Simulation summary

TASK gives CsH$_{2}$N(110) surface [P2$_{1}$/m, No. 11] (slab thickness = 9.6 Å) (remark: doubtful: the result may have an error that comes from the set-up or the analysis) a computed min. direct gap of 2.720 eV.